Simulation summary

formula  space group  case  method  remark  result
clean AlSb (110)  -  reaction PH2C(CH3)3(g) → PHC(CH3)3* + H* (dissociative adsorption; PHC(CH3)3 goes to the Al atom and H to the Sb atom) at two bonded surface atoms (bare Al and bare Sb), 1.61 nm² cell  r2SCAN+rVV10  not checked against measurements  ΔE_ads before reaction (negative if bound) -1.38 eV; overall reaction energy, from the separated reactants to the product -0.41 eV
gaseous MeOCH2CH2OMe  -  name: 1,2-dimethoxyethane  G0W0@ωB97X-D3(BJ)//ωB97X-D3(BJ)  -  binding energy of the occupied level numbered 13 from the HOMO, degenerate sets counted once 17.1 eV
β-Si3N4(0001) with NH2 and NH coverages of 6.0 and 6.0 nm⁻²  -  etch step (*N)2(*NH)ZrF + HF(g) → (*N)2ZrF2···*NH2 (HF adding across the Zr-N back bond (to *NH); Zr in place of the reacting Si atom; the site also has a dative bond to *NH), 1.50 nm² cell  HSE06-D3(BJ)//r2SCAN+rVV10  r2SCAN+rVV10 missed its lab check on barriers  E_a (from the adsorbed state) 0.65 eV; relative TS energy (separated reactants = 0) -0.05 eV; activation energy of the reverse reaction 1.53 eV; overall activation barrier ΔE‡ (largest uphill difference between any state and a subsequent one) 0.65 eV
hydroxylated α-cristobalite SiO2(101) (single silanols, 4.9 OH/nm²)  -  C atom (in C6H18N3O3Zr; bonded to 3 H and N; one of 5 alike) of the adsorbed product of the step O-Zr(NMe2)3* + O3 → O-Zr(NMe2)2(NMeCH2-OOOH)* (earlier: Zr(NMe2)4 binds at O-H and loses NMe2 as HNMe2), coverage 0.61 per nm²  r2SCAN ΔSCF on r2SCAN+rVV10 geometries  its lab check passed, but had no case like this; the product may have lower forms  C 1s binding energy (referenced to the vacuum level of the adsorbate-free surface, calibrated to one measured line) 290.87 eV
a-In–Ga–Zn–O with cation ratio In:Ga:Zn = 1:4:1  -  Ga atom (neighbours O at 1.82, 1.84, 1.84 and 1.84 Å; nearest metal In at 2.97 Å; 4.52 Å from the defect) at an O vacancy (charge +1; the missing O was bonded to 2 Ga and 1 Zn; nearest metals Ga at 1.7 Å, Zn at 1.7 Å, Ga at 2.9 Å, Ga at 3.1 Å and Ga at 3.3 Å)  r²SCAN  a learned potential made the glass; this form is never the stable one in HSE06  s-like net spin within the atom's PAW radius 0.003 electrons; l = 1 projected spin population in the atom's PAW augmentation sphere 0.003 electrons; d-orbital spin population in the atom's PAW sphere 0.001 electrons
Ta diffusion along the Σ7 (21-30)[0001] symmetric tilt grain boundary in hcp Ru  -  -  r²SCAN  this method missed its lab check; may depend on the cell's width  Q ∥ [0001] (incl. any defect formation) 3.42 eV; activation energy in the easiest direction minus the bulk value -1.68 eV; lowest grain-boundary diffusion activation energy relative to bulk, including the segregation energy -2.70 eV
alpha-aluminum oxide  -  C_O defect, net spin 1 μB at charge +3 and 0 μB at charge +2  HSE06  it has rearranged away from the named sites; such energies were too low in their lab check  vertical emission energy for radiative electron capture at charge state +3 4.07 eV; vertical absorption energy for exciting an electron from the defect at charge +2 to the conduction band 7.50 eV; vertical PL energy, valence band hole captured by the defect at q = +2 0.62 eV; E_abs for hole photoemission to the valence band from q = +3 (vertical) 4.05 eV
decomposition of surface-bound CH3CH2I to surface-bound CH3CHI and H on Rh(111) with 9.9 coadsorbed CO per nm²  -  1.01 nm² cell  optB88-vdW//rev-vdW-DF2  the same calculation in rev-vdW-DF2 missed its lab check on clean surfaces' barriers; the layer rearranges into a higher form than its reference, and a lower one may exist; an adsorbed state may be short-lived  reverse reaction barrier with respect to separately adsorbed products 0.41 eV
F diffusion along the Σ11 (113)[1-10] symmetric tilt grain boundary in bcc Mo  -  -  r²SCAN  this method missed its lab check  relative energy of substitutional F, referenced to the most stable F state there 0.64 eV; energy difference between interstitial F and the most stable state of F there 0.00 eV
dissociation of adsorbed SiCl2 into adsorbed SiCl and Cl on Co/Si-terminated CoSi(100) with 10.2 preadsorbed O atoms per nm²  -  1.17 nm² cell  rev-vdW-DF2  this method missed its lab check on clean surfaces' barriers; the surface itself rearranges; the layer rearranges into a lower form than its reference; an adsorbed state may be short-lived; the saddle has no imaginary mode on a rigid slab; counts from the reactant's rearranged layer; may include a further rebuilding of the surface  reverse reaction barrier with respect to separately adsorbed products 0.10 eV
PtSi (platinum silicide)  Pnma  off-center Cl on the Pt site  PBEsol + defect scattering theory  not checked against measurements; the crystal distorts easily, so it may depend on the cell; another form may be the real one  Δρ_0,avg/c in the dilute limit 63.3 μΩ cm per at.%; a-axis residual resistivity per atomic percent in the dilute limit 62.7 μΩ cm per at.%; specific residual resistivity along the b axis (dilute limit) 58.7 μΩ cm per at.%; Δρ_0,c per at.% in the dilute limit 68.3 μΩ cm per at.%
Ga2O3  R-3c  corundum-type structure, in shear on (0001) along [1-100], other stresses relaxed  r²SCAN  -  volume strain ε_V under 1.4% applied shear strain 0.0 %; volume strain ε_V under 3.5% applied shear strain 0.1 %; volume strain ε_V under 7% applied shear strain 0.4 %; volume strain ε_V under 10.5% applied shear strain 0.9 %; volume strain ε_V under 14% applied shear strain 1.7 %; volume strain ε_V under 14.9% applied shear strain 2.0 %
Ruddlesden-Popper phase Ca4Zr3O10  -  (001) film at +2% biaxial strain, space group Pc, the ideal Ruddlesden-Popper cell's axes a ≤ b  LDA  the same calculation in PBEsol on the r2SCAN+rVV10 structure missed its lab check; the Ruddlesden-Popper cell can't hold tilts that may lower it  optical relative permittivity parallel to a 4.46; bb component of the electronic dielectric tensor 4.46; ε^∞_cc 4.34
hexagonal La2O3  P-3m1  Cu on La's site, charge -1, spin 1/2, about Cs symmetry, nucleus: La with 7 O at 2.34 to 2.94 Å, 5.01 Å from the atom with the most spin  HSE06  hardly checked against measurements for such a metal; the isotropic part lacks core polarization  ¹³⁹La isotropic hyperfine coupling constant 7.04 MHz; anisotropic HF constant b of ¹³⁹La (defined by A∥ = a + 2b) 2.21 MHz
cleavage of the Si-N bond in Si(NH2)F2-NHSiH3 (Si3N4 cluster model) by aqueous HF in the presence of HCl  -  3 further explicit waters, etchant at 1 mol/L, its parts already together, associative path  ωB97M-V/C-PCM//B3LYP-D4  this method missed its lab check  reactant-complex free energy at 25 °C, referenced to the free reactants 4.5 kJ/mol; Gibbs free energy of the first transition state (Si-F bond formation) relative to the separated reactants at 25 °C 8.5 kJ/mol; ΔG(INT1, adduct) at 25 °C relative to separated reactants -41.6 kJ/mol; Gibbs energy ΔG at 25 °C of transition state 2 (2 hydrogen transfers) referenced to infinitely separated reactants -35.9 kJ/mol; free energy of intermediate 2 (an adduct) with respect to the isolated reactants at 25 °C -53.4 kJ/mol; G(INT3, adduct) − G(separated reactants) at 25 °C -114.8 kJ/mol
indium zinc oxide (amorphous, 2 In per 1 Zn)  -  O atom (bonded to 3 In and 1 Zn; 3.17 Å from the defect) at an O vacancy holding two H (charge +2; as one H on metal and a hydroxyl; the missing O was bonded to 1 In and 2 Zn; nearest metals Zn at 1.7 Å, In at 2.1 Å, Zn at 2.5 Å, In at 3.4 Å and In at 3.5 Å)  r²SCAN  not checked against measurements; a learned potential made the glass; without the cell's charged background, about 0.2 eV higher per unit of positive charge; with the core hole its sign may differ  O 1s binding energy shift in the initial-state approximation, relative to the O mean in the pristine film 0.04 eV; initial-state O 1s core-level shift (CLS) from the same atom's binding energy in the pristine structure 0.17 eV
bare W(110) surface  -  band of the antisymmetric C-H stretch of CH3 bonded to Si (2 modes per cell) at the reacting site after the step SiMe3(NMe2) → SiMe3* + NMe2*, 1.1 nm² cell  rev-vdW-DF2  the product may have lower forms  mean length of the bonds involved in the stretch 1.102 Å
rutile germania  P4_2/mnm  Sc_Ge defect, net spin 1 μB at charge 0 and 0 μB at charge -1  DD-r2SCAN  -  (0/−1) charge transition level above the VBM 0.91 eV; (0/−1) charge transition level below the CBM 4.09 eV
Ti monomer at an A step (square microfacet) on Re(0001)  -  -  RPBE  -  energy at the lower step edge relative to the terrace -0.934 eV
4-atom Ta nanocluster on the CH3-capped Si(111) surface, one CH3 per top Si atom  -  lowest form found, unreacted with the surface  rev-vdW-DF2  the same calculation in r2SCAN+rVV10 missed its lab check; may include a change of the surface itself; includes a change of depth between the clusters; rests on an intact structure that is metastable against reacting with the surface  detachment energy of one atom to an isolated adatom 6.40 eV
intermediate in the gas-phase ligand-exchange reaction WHCl5 + BH3 → WH2Cl4 + BH2Cl  -  singlet, with both the old and the new bonds  ωB97X-D3(BJ)  -  W–Cl distance (bond broken in the reaction) 2.46 Å; Mayer bond order (MBO) of the W–Cl bond cleaved during the reaction 0.54; B–H distance (bond broken in the reaction) 1.40 Å; Mayer bond order (MBO) of the B–H bond cleaved during the reaction 0.34; W-H bond distance (bond that forms during the reaction) 1.80 Å; Mayer bond order of the new W–H bond made by the reaction 0.49
Si-O bond-breaking step in wet etching of low-k SiCOH (modeled by the Si(CH3)(OH)2-OSiH3 cluster) by HF in water  -  6 further explicit waters, etchant at 1 mol/L, associative path  ωB97M-V/SMD//B3LYP-D4  this method missed its lab check  gas-phase electronic contribution to the activation free energy at 25 °C -27.5 kJ/mol; implicit solvation contribution to the free energy barrier at 25 °C 16.3 kJ/mol; zero-point correction to the Gibbs free energy barrier at 25 °C 15.2 kJ/mol; thermal enthalpy part of the Gibbs energy barrier at 25 °C -3.6 kJ/mol; −TΔS‡ at 25 °C 61.9 kJ/mol
gallium zinc oxide (amorphous, 1 Ga per 5 Zn)  -  Zn atom (bonded to 4 O; 3.94 Å from the defect) at an O vacancy with one H 2.8 Å away (charge -1; as H on metal; the missing O was bonded to 1 Ga and 2 Zn; the metals nearest to the vacant site are Zn at 1.5 Å, Ga at 1.6 Å, Zn at 1.9 Å, Zn at 3.2 Å and Zn at 3.5 Å)  r²SCAN  not checked against measurements; a learned potential made the glass; metals trap two of the electrons, and in HSE06 such forms are almost never as stable as charge +1; without the cell's charged background, about 0.2 eV higher per unit of positive charge; with the core hole its sign may differ  Zn 1s binding energy shift in the initial-state approximation, relative to the Zn mean in the pristine film -0.15 eV; initial-state Zn 1s core-level shift (CLS) from the same atom's binding energy in the pristine structure 0.16 eV
gallium zinc oxide (amorphous, 1 Ga per 1 Zn)  -  Ga atom (neighbours O at 1.84, 1.84 and 1.86 Å; H at 1.61 Å; nearest metal Zn at 2.85 Å; 1.52 Å from the defect) at an O vacancy holding one H (charge +1; as H on metal; the missing O was bonded to 2 Ga and 1 Zn; nearest metals Ga at 1.5 Å, Ga at 2.1 Å, Zn at 2.3 Å, Ga at 3.3 Å and Ga at 3.4 Å)  r²SCAN  not checked against measurements; a learned potential made the glass; without the cell's charged background, about 0.2 eV higher per unit of positive charge; with the core hole its sign may differ  Ga 1s binding energy shift in the initial-state approximation, relative to the Ga mean in the pristine film 0.27 eV; initial-state Ga 1s core-level shift (CLS) from the same atom's binding energy in the pristine structure 0.62 eV
LaF3 surface with (0001) orientation  -  ligand transfer F* + TiBr4 → Br* + TiFBr3, which hands Br to a top La atom (originally bonded to 9 F), 1.33 nm² cell  RPBE//r2SCAN+rVV10  not checked against measurements; other bonds change too  reaction energy from the separated reactants to the separated products -0.13 eV; reaction energy before product desorption, relative to the separated reactants 0.12 eV; desorption energy of the gaseous reaction product -0.25 eV
isolated W adatom on Cu(111) whose top layer contains Ga at a fraction of 1/4  -  -  transition-state theory on RPBE with r2SCAN+rVV10's prefactor  not checked against measurements; functionals disagree on its spin; the added element's arrangement is assumed; the prefactor is assumed, and may be tenfold off  adatom-surface atom exchange rate per path at 25 °C 54000 s⁻¹; adatom-surface atom exchange rate per path at 100 °C 1.6e+06 s⁻¹; adatom-surface atom exchange rate per path at 250 °C 7.7e+07 s⁻¹; adatom-surface atom exchange rate per path at 400 °C 6.6e+08 s⁻¹
indium zinc oxide (amorphous, 1 In per 3 Zn)  -  Zn atom (bonded to 3 O and 1 H; to 3 O without the defect; 1.66 Å from the defect) at interstitial H (charge -1; as H on metal; nearest metals Zn at 1.6 Å, Zn at 1.7 Å, Zn at 2.0 Å, Zn at 2.6 Å and Zn at 3.4 Å)  LAK on r2SCAN geometries  such values missed their lab check; a learned potential made the glass; usually not the lowest form at this charge  ⁶⁷Zn NQCC (C_Q) 13.2 MHz
aqueous oxidation of the SiH2-Si back bond at an edge site of an H-capped Si10 cluster modelling silicon (100), by H2O2 with HCl  -  3 further explicit waters, etchant at 1 mol/L, its parts already together, one-step oxidation  PBE0-D3(BJ)/SMD//B3LYP-D4  this method missed its lab check  reactant-complex free energy at 25 °C, referenced to the free reactants 29.0 kJ/mol; Gibbs free energy of activation from the separated reactants, 2 × Si–O formed, Si–Si and O–O broken, 2 H transferred, T = 25 °C 127.0 kJ/mol; G(product complex) − G(separated reactants) at 25 °C -425.7 kJ/mol
amorphous Ga-Zn oxide (Ga:Zn = 5:1)  -  Ga atom (bonded to 4 O; 3.28 Å from the defect) at an O vacancy (charge +2; the missing O was bonded to 3 Ga; nearest metals Ga at 1.8 Å, Ga at 1.9 Å, Ga at 2.6 Å, Ga at 3.2 Å and Ga at 3.3 Å)  r²SCAN  not checked against measurements; a learned potential made the glass; includes a lasting rearrangement of the glass; without the cell's charged background, about 0.2 eV higher per unit of positive charge; with the core hole its sign may differ  Ga 1s binding energy shift in the initial-state approximation, relative to the Ga mean in the pristine film -0.12 eV; initial-state Ga 1s core-level shift (CLS) from the same atom's binding energy in the pristine structure 0.19 eV
TS2 of the aqueous SiF3-N(CH3)SiH3 + H2O reaction (Si–N cleavage, cluster model of SiCN)  -  3 further explicit waters, in pure water, associative path; at this point: H transfer  B3LYP-D4/C-PCM  -  Si–N distance to the leaving group 1.735 Å; absolute value of the imaginary frequency 32 cm^-1
layered hexagonal phase of AlN containing magnesium at 12.5% and germanium at 12.5% of the cation sites, constrained to stay flat  -  stress-free, one quasi-random Al36Mg6Ge6N48 cell  r2SCAN+rVV10  -  N effective coordination number 4.5; mean bond length around N 1.955 Å
diamond(100)-(2×1), with one H on each dimer atom, after replacing 1.0 H per nm² by Cl  -  1.01 nm² cell  r2SCAN+rVV10  -  initial mean Bader charge of surface C later bonded to 1 added Cl 0.01 e; mean atoms-in-molecules (AIM) Bader charge after the modification for surface C having 1 added Cl in its coordination shell 0.10 e; mean C–C back-bond length before modification, for back bonds that stay intact, surface C bonded to 1 of the added Cl 1.566 Å; mean interatomic distance along intact C–C back bonds in the modified surface, for surface C binding 1 added Cl 1.566 Å